Within MS0, AlCuTi4 (space group P4/mmm) is found to have a D(E) averaged from about 0.4 eV below to about 0.4 eV above E_F of 0.827 states/eV per atom. The neutral N interstitial in Rh6BaGe4 (space group P-6m2) (33-atom simulation cell) was studied in r²SCAN, where its D(E) averaged from about 0.4 eV below to about 0.4 eV above E_F equals 0.385 states/eV per atom. Within r²SCAN, substitutional Si on the Al site in C15 Al2Sc (space group Fd-3m) (substituted fraction x = 1/16) is found to have a D(E) averaged from about 0.4 eV below to about 0.4 eV above E_F of 0.464 states/eV per atom. Substitutional Sc on the Mo site (site 1 of 2) in V2Mo2S7Se (space group P3m1) (substituted fraction x = 1/6) was studied in LDA, where its D(E) averaged from about 0.4 eV below to about 0.4 eV above E_F equals 0.491 states/eV per atom, its spin polarization near E_F equals -5.20 %, its net μ_spin per cell equals 2.05 μB and its highest spin magnetic moment among all atomic sites equals 0.835 μB. A neutral Zn monovacancy in Ga3ZnLa (space group P-1) (30-atom simulation cell) was studied in r2SCAN+SOC, where its D(E) averaged from about 0.4 eV below to about 0.4 eV above E_F equals 0.302 states/eV per atom. A neutral native Ga interstitial in Ga5N4P (space group R3m) (30-atom simulation cell) was studied in mTASK, where its D(E) averaged from about 0.4 eV below to about 0.4 eV above E_F equals 0.093 states/eV per atom. NbRu2Al (space group Fm-3m) was studied in PBEsol, where its D(E) averaged from about 0.4 eV below to about 0.4 eV above E_F equals 0.129 states/eV per atom. Within r²SCAN, Ru substituting for V in V2GaC (space group P63/mmc) (1 in 16) is found to have a D(E) averaged from about 0.4 eV below to about 0.4 eV above E_F of 0.563 states/eV per atom. Ge substituting for In (5-fold site) in CsIn3 (space group I-4m2) (11.1% Ge) was studied in PBEsol, where its D(E) averaged from about 0.4 eV below to about 0.4 eV above E_F equals 0.394 states/eV per atom. The neutral H interstitial in ZnCuBa2O4 (space group P4/mmm) (32-atom simulation cell) was studied in HISS, where its D(E) averaged from about 0.4 eV below to about 0.4 eV above E_F equals 0.087 states/eV per atom. Within LDA, NiCoSi (space group Pnma) is found to have a D(E) averaged from about 0.4 eV below to about 0.4 eV above E_F of 0.787 states/eV per atom. AuCu2Pt2Ba (space group Cccm) was studied in r2SCAN+SOC, where its D(E) averaged from about 0.4 eV below to about 0.4 eV above E_F equals 0.403 states/eV per atom and its enthalpy of mixing ΔH_mix from the P6/mmm end members BaPt2Au3 and BaPt2Cu3 equals -13.18 meV per atom. InAu4 (space group C2/m) was studied in r2SCAN+SOC, where its D(E) averaged from about 0.4 eV below to about 0.4 eV above E_F equals 0.291 states/eV per atom. Al5CoHf (space group P4/mmm) was studied in TM, where its D(E) averaged from about 0.4 eV below to about 0.4 eV above E_F equals 0.348 states/eV per atom. A neutral native Ca interstitial in AlCa2O4 (space group I4/mmm) (35-atom simulation cell) was studied in mBEEF, where its D(E) averaged from about 0.4 eV below to about 0.4 eV above E_F equals 0.627 states/eV per atom. Si substituting for Ge in YPdZnGe2 (space group I-4m2) (1 in 10) was studied in r2SCAN+D3(BJ), where its D(E) averaged from about 0.4 eV below to about 0.4 eV above E_F equals 0.202 states/eV per atom.